Computed values

amorphous phase of InGaZnO4 (270 K/ps quench), In atom (bonded to 5 O and 1 H; to 6 O without the defect; 2.08 Å from the defect) at an O vacancy holding two H (charge 0; as two H on metals; the missing O was bonded to 2 In and 2 Zn; nearest metals Zn at 1.8 Å, Zn at 2.0 Å, In at 2.2 Å, Ga at 3.4 Å and Ga at 3.5 Å) / r²SCAN (remark: not checked against measurements; a learned potential made the glass; includes a lasting rearrangement of the glass; with the core hole its sign may differ) / initial-state In 1s core-level binding energy shift relative to the In average in the defect-free film -0.37 eV / initial-state chemical shift of the In 1s XPS binding energy from the same atom's defect-free value -0.12 eV